First-principles data

## O vacancy with Mg in place of Hf beside it near the interface of amorphous HfO2 on amorphous In2O3, a-In2O3 side of interface 1, d = 0.6 Å
DFT (r2SCAN) results
remark: one site in one model; one charge is only metastable; the glass itself may hold the carrier; the same calculation in HSE06 missed its lab check
(-1/-2) charge transition level above the a-In2O3 VBM: 1.47 eV